Within LDA, Mn substituting for Fe in FeCo2AlC (P2/m) (1 in 6) is found to have an electronic density of states near the Fermi level (within about 0.4 eV) of 0.975 states/eV per atom, a spin polarization P close to the Fermi level of -20.19 %, a net spin magnetisation per cell of 6.417 μB and a maximum atom-resolved spin moment of 1.358 μB.

Within r2SCAN, the V(Hf)^{0} defect (13-fold site) in Hf5Bi4 (I4/m, No. 87) (27-atom cell) is found to have an electronic density of states near the Fermi level (within about 0.4 eV) of 0.817 states/eV per atom.

Within HSE06, AuAg5Zn6 (Cmmm, No. 65) is found to have an electronic density of states near the Fermi level (within about 0.4 eV) of 0.210 states/eV per atom.

The Zn(Hf) defect in CdI2-type hafnium ditelluride (1 in 9) was studied in rVV10, where its electronic density of states near the Fermi level (within about 0.4 eV) equals 0.330 states/eV per atom.

Within PBEsol, Nb3NiSe6 (P6322) (remark: not the ground state) is found to have an electronic density of states near the Fermi level (within about 0.4 eV) of 0.622 states/eV per atom, a spin polarization P close to the Fermi level of -0.65 % and a maximum atom-resolved spin moment of 0.532 μB.

Mo3Co3Al2 (R32, No. 155) was studied in HSE06, where its electronic density of states near the Fermi level (within about 0.4 eV) equals 0.622 states/eV per atom.

Within HSE12s, the Hf(Ti) defect in A15 Ti3Ir (1 in 24) is found to have an electronic density of states near the Fermi level (within about 0.4 eV) of 0.945 states/eV per atom.

The Sb(Si) defect in V3Mo3Si2 (R32, No. 155) (1 in 8) was studied in BEEF-vdW, where its electronic density of states near the Fermi level (within about 0.4 eV) equals 0.535 states/eV per atom.

Ru2Al3 (I4/mmm, No. 139) was studied in r2SCAN, where its electronic density of states near the Fermi level (within about 0.4 eV) equals 0.293 states/eV per atom.

Within r2SCAN+SOC, the V(C)^{0} defect in Hf4Ti2CN5 (P3m1, No. 156) (48-atom cell) is found to have an electronic density of states near the Fermi level (within about 0.4 eV) of 0.327 states/eV per atom.

Within HSE06, the V(Sn)^{0} defect in Pd2CuSn (P4/mmm, No. 123) (32-atom cell) is found to have an electronic density of states near the Fermi level (within about 0.4 eV) of 0.318 states/eV per atom.

Vanadium substituting for Ta in 1T-tantalum disulfide (1 in 9) was studied in HSE06+D3(BJ), where its electronic density of states near the Fermi level (within about 0.4 eV) equals 0.297 states/eV per atom, its spin polarization P close to the Fermi level equals -2.94 %, its net spin magnetisation per cell equals 1.765 μB and its maximum atom-resolved spin moment equals 2.040 μB.

The V(Se)^{0} defect in SrLaTeSe (R3m, No. 160) (28-atom cell) was studied in r2SCAN+D3(BJ)-ATM, where its electronic density of states near the Fermi level (within about 0.4 eV) equals 0.497 states/eV per atom.

Sc3InS (Pm-3m) was studied in PBEsol, where its electronic density of states near the Fermi level (within about 0.4 eV) equals 0.600 states/eV per atom.

Substitutional rhenium on the tin site in δ-AuSn (#194) (substitution level 1/16) was studied in PBEsol, where its electronic density of states near the Fermi level (within about 0.4 eV) equals 0.423 states/eV per atom, its spin polarization P close to the Fermi level equals -3.28 % and its maximum atom-resolved spin moment equals 1.510 μB.

Within OFR2, Ag2CuSbTe4 (I-42m, No. 121) is found to have an electronic density of states near the Fermi level (within about 0.4 eV) of 0.468 states/eV per atom.

The V(Mo)^{0} defect (next to 2 Mo, 5 Se and 1 Te) in Mo2Se3Te (Pm, No. 6) (24-atom cell) was studied in rVV10, where its electronic density of states near the Fermi level (within about 0.4 eV) equals 0.315 states/eV per atom.

The Ge(Al) defect in ZrNbAlC (P-3m1, No. 164) (1 in 8) was studied in HSE12, where its electronic density of states near the Fermi level (within about 0.4 eV) equals 0.263 states/eV per atom.

Within PBEsol, Mo3RuFe8 (P3m1, No. 156) is found to have an electronic density of states near the Fermi level (within about 0.4 eV) of 1.183 states/eV per atom, a spin polarization P close to the Fermi level of 9.35 % and a maximum atom-resolved spin moment of 1.109 μB.

The Sb(Te) defect (next to 3 Ti) in TiPtTe4 (P-3m1, No. 164) (1 in 16) was studied in r2SCAN+D3(BJ) (remark: doubtful), where its electronic density of states near the Fermi level (within about 0.4 eV) equals 0.346 states/eV per atom.

Within r2SCAN+SOC, a neutral Rh-on-Pd antisite (next to 10 Pd and 2 Rh) in RhPd8 (I4/mmm) (27-atom cell) is found to have an electronic density of states near the Fermi level (within about 0.4 eV) of 1.723 states/eV per atom.

The Bi(Sn) defect (site 3 of 4) in Sn4Ge11Si (P3m1, No. 156) (1 in 12) was studied in optPBE-vdW, where its electronic density of states near the Fermi level (within about 0.4 eV) equals 0.194 states/eV per atom.

Within r2SCAN, LaPdAgSn2 (P4/nmm, No. 129) is found to have an electronic density of states near the Fermi level (within about 0.4 eV) of 0.401 states/eV per atom.

A neutral Ni vacancy (site 3 of 3) in Ni3Cu (I4/mmm) (32-atom cell) was studied in r2SCAN+rVV10, where its electronic density of states near the Fermi level (within about 0.4 eV) equals 1.082 states/eV per atom, its spin polarization P close to the Fermi level equals -68.14 %, its net spin magnetisation per cell equals 14.07 μB and its maximum atom-resolved spin moment equals 0.716 μB.